Computed values

Na₂CuP [P6₃/mmc] | HSE06 hybrid DFT | calculated least direct gap 0.51 eV | density 3.16 g/cm³
Li₂CdSiO₄ [Pmn2₁] | HSE06 hybrid DFT | calculated least direct gap 4.91 eV
Cs₂KBP₂ [R3̄m] | HSE06 hybrid DFT | calculated least direct gap 2.55 eV
CrSeCl [Pmmn] | r²SCAN+rVV10 | calculated least direct gap 0.70 eV